Task: estimate the HSE06 hybrid DFT result for niobium substituting for silicon in 4H-silicon carbide (P6_3mc, no. 186) (4H, Si(k) site, charge state -1, 2 unpaired electrons) (remark: rough, as its electronic state depends on the k-points).
Answer: Nb–C distance to the 3 nearest C neighbors 2.06 Å, Nb–C stretching force constant for the 3 nearest C neighbors 14.0 eV/Å², separation between niobium and its 4th closest neighboring carbon atom 2.22 Å and bond-stretching force constant k between Nb and its 4th closest C atom 7.5 eV/Å²